Simulation summary

Formula, Space group, System, Theory, Remark, Result
(1 1 0)-oriented CuAlGe surface, #216, 8.1 Å thick layer, TM, -, density of states within about 0.2 eV of the Fermi level 0.279 states/eV per atom
(1 0 0)-oriented BaPtGa surface, #129, 9.3 Å thick layer, HSE06, -, density of states within about 0.2 eV of the Fermi level 0.514 states/eV per atom
(0 0 1)-oriented Ag2Cu3 surface, #139, 8.7 Å thick layer, vdW-DF-cx, -, density of states within about 0.2 eV of the Fermi level 0.293 states/eV per atom
CmPd3, -, "(111) film, about 7 Å thick, with Hf for the outermost Cm", r2SCAN, -, density of states within about 0.2 eV of the Fermi level 0.448 states/eV per atom; spin polarisation near the Fermi level 1.51 %; largest spin moment on one atom 6.507 μB
NiTe, R3m, -, PBEsol, -, density of states within about 0.2 eV of the Fermi level 0.567 states/eV per atom
MnNi2, -, "thin (001)-oriented layer, ~11 Å thick ({100} of the parent cubic lattice), outermost Mn replaced by Pd", HSE06, -, density of states within about 0.2 eV of the Fermi level 0.220 states/eV per atom; spin polarisation near the Fermi level -23.47 %; largest spin moment on one atom 3.878 μB
(11-20)-oriented TiAuAl surface, #187, 6.5 Å thick layer, r2SCAN, -, density of states within about 0.2 eV of the Fermi level 1.039 states/eV per atom
(0 1 0)-oriented Ca3Mg2In2 surface, #71, 10.0 Å thick layer, mBEEF, -, density of states within about 0.2 eV of the Fermi level 0.788 states/eV per atom
(10-10)-oriented Mg3La3Pt2Pd surface, #189, 6.6 Å thick layer, r2SCAN+SOC, -, density of states within about 0.2 eV of the Fermi level 0.721 states/eV per atom
(0 0 1)-oriented LaPd4Ge2 surface, #136, 3.9 Å thick layer, HSE06, doubtful, density of states within about 0.2 eV of the Fermi level 0.670 states/eV per atom
Cu2GeSSe2, #44, -, BLYP, -, density of states within about 0.2 eV of the Fermi level 0.182 states/eV per atom
(0 0 1)-oriented Mg5ZnGa6 surface, #71, 19.0 Å thick layer, HISS, -, density of states within about 0.2 eV of the Fermi level 0.321 states/eV per atom
(0 0 1)-oriented Sc3BiTe2 surface, #71, 18.6 Å thick layer, PBEsol, -, density of states within about 0.2 eV of the Fermi level 0.751 states/eV per atom
Y4ZnGa3, #44, -, r2SCAN, -, density of states within about 0.2 eV of the Fermi level 0.755 states/eV per atom
W2Pt4Ni3, -, "thin (100)-oriented layer, ~8 Å thick, indexed on the ordered crystal's axes, outermost Ni replaced by Pd", PBEsol, -, density of states within about 0.2 eV of the Fermi level 0.864 states/eV per atom
(1 1 0)-oriented Nb2Rh3Zn surface, #123, 4.1 Å thick layer, r2SCAN, doubtful, density of states within about 0.2 eV of the Fermi level 0.639 states/eV per atom